First-principles data

| compound | system | functional | remark | log10 of the number of barrier crossings per second per free site from the gas at 1 Torr and 100 °C | log10 of the number of barrier crossings per second per free site from the gas at 1 Torr and 200 °C | log10 of the number of barrier crossings per second per free site from the gas at 1 Torr and 300 °C | log10 of the number of barrier crossings per second per free site from the gas at 1 Torr and 400 °C |
|---|---|---|---|---|---|---|---|
| α-cristobalite SiO2(101) with 4.9 single silanols per nm² | reaction O-Si(SiCl3)Cl2* + OH → O-Si(SiCl3)Cl(OH)* + Cl (ligand's substitution by a radical; following O-H* + Si2Cl6 → O-Si(SiCl3)Cl2* + HCl; the grafted Si is bonded to one O of the surface; SiCl3 = trichlorosilyl), 1.63 nm² cell | transition-state theory on HSE06-D3(BJ)//r2SCAN+rVV10 with a CCSD(T) cluster correction | not checked against measurements; a barrierless path may exist | 0.6 | 1.1 | 1.4 | 1.6 |